Ru replacing Si at the (011) twin boundary in C54-phase TiSi₂ (one solute per 1.13 nm² of boundary, lattice parameters ordered a < b < c) was studied in RPBE (remark: not checked against measurements), where its minimum segregation energy over all sites, relative to a substitutional site in bulk TiSi₂ (negative if bound) equals -0.57 eV.